Calculated properties

With r²SCAN, we obtain for S_P-Be_In in zinc blende indium phosphide (charge 0, atom: Be with 3 P at 2.22 Å and 1 S at 2.36 Å, part of the defect) a ground-state Bader charge of Be of 1.58 e.
Calculations on Ti_Hf-N_O in HfO2 (hafnium oxide) in Pca21 (charge 0, spin 1/2, on the O site with 3 Hf at a mean 2.10 Å, about C1 symmetry, nucleus: N with 1 Ti at 1.94 Å and 2 Hf at 2.26 Å, part of the defect and with the most spin) with PBEsol on HSE06 geometries (remark: this charge is never the stable one; the electron may be partly the host's own) yield an isotropic part of the nitrogen-14 hyperfine tensor of 16.0 MHz, a dipolar hyperfine coupling T of ¹⁴N (A∥ = A_iso + 2T) of 32.5 MHz, a ¹⁴N quadrupole coupling constant e²qQ/h of 5.14 MHz and a Voronoi spin population of the atom of 0.745 electrons.
Calculations on an O vacancy holding one H (charge 0; as H on metal; the missing O was bonded to 2 In and 2 Zn; nearest metals Zn at 1.9 Å, In at 2.3 Å, In at 2.3 Å, Zn at 2.5 Å and Zn at 3.1 Å) in amorphous indium gallium zinc oxide with an atomic ratio of In:Ga:Zn = 3:1:1 with HSE06 on r2SCAN geometries (remark: not checked against measurements; a learned potential made the glass; it may ionize in a larger cell; this form is never the stable one in HSE06) yield an rms EPR linewidth ΔB_rms (whole pattern, In, Ga and H hyperfine structure) of 513.0 mT, a standard deviation of the complete electron paramagnetic resonance line shape from hyperfine coupling to all indium, gallium and hydrogen nuclei but the single largest contributor of 19.9 mT and a fractional spin participation ratio in a supercell of approximately 170 atoms of 0.035.
Calculations on the reaction AlH3(N(CH3)3)* → AlH2(N(CH3)3)* + H* on Al/Rh-terminated RhAl(110) precovered with 3.0 CH2CHCH2 per nm² (periodic surface cell of 1.01 square nanometres) with RPBE//rev-vdW-DF2 yield a barrier height from the adsorbed reactant to the transition state of 0.32 eV, an apparent activation energy relative to the gas-phase reactant of -0.68 eV and a change in transition-state energy from the clean surface, with both energies relative to the gas of 1.49 eV.